[DFT (PBEsol)] zinc-blende CuCl [F4̄3m], under uniaxial strain of +2% in the [001] direction: E(ε) − E(0) = 0.387 meV atom⁻¹, applied uniaxial stress (σ > 0 for tension) = 0.358 GPa
[SCAN] YScSi2O7 [C2], +1% biaxial strain in the (001) plane: theoretical direct gap E_g,dir = 5.242 eV
[DFT (PBEsol)] ordered NiP₀.₅As₀.₅ [C2/m], P = 8 GPa: mean atomic volume = 12.5 Å^3/atom
[DFT (PBEsol)] Pb₂MnS₃ [C2/m], -0.8% (100) biaxial strain: unit-cell parameter a = 6.900 Å, b-axis length = 3.894 Å, c lattice constant = 9.851 Å, ρ_calc = 7.095 g/cc, average nearest-neighbor distance = 2.736 Å, shortest bond length from S to its first coordination sphere = 2.582 Å
[MACE-MPA-0 (machine-learned potential)] TiPt₂Pd [P4mm]: elastic tensor component C44 = 77.31 GPa, Poisson's ratio (Voigt–Reuss–Hill average) = 0.368, longitudinal sound velocity v_l (polycrystalline) = 4.411 km/s, polycrystalline shear wave velocity = 2.016 km/s, Debye temperature from elastic wave velocities = 271.5 K
[DFT (PBE)] FeCoPdNi [Pmmm], on the lattice of FePtPdNi: electronic DOS in a window of about ±0.2 eV centered on the Fermi energy = 0.794 states/eV per atom, mean Fermi velocity ⟨v_F⟩ = 3.066 10⁵ m/s, spin polarisation of the electronic states near the Fermi level = -64.16 %, largest atomic spin magnetic moment = 2.971 Bohr magnetons
[DFT-LDA] AgZn₂InSe₄ [Pm], -3.6% biaxial strain parallel to (001), zero out-of-plane strain: average nearest-neighbor distance = 2.391 Å, shortest bond length from In to its first coordination sphere = 2.459 Å, longest center-to-vertex distance in the In coordination polyhedron = 2.569 Å
[rSCAN] Ni₆InAs [P4/mmm] (remark: doubtful: it includes the strain energy of another functional's geometry): ΔE_f = -0.12 eV atom⁻¹